Q: What does DFT (r2SCAN) give for Zn₁₆CuZr₂ (R3m)?
A: The E_form is -0.19 eV/atom.

Task: estimate the r²SCAN shifted to the HSE06 gap result for YTaO₄ (yttrium orthotantalate) (P2₁/c).
Answer: photon energy hν at the 1 per micron onset of direct absorption 5.55 eV, calculated absorption edge offset above Eg 0.14 eV, photon energy hν at the 10 per micron onset of direct absorption 5.74 eV, α_dir(589 nm) 0.00 per μm and photovoltaic efficiency limit of a 0.5 μm film from direct optical transitions 0.0 %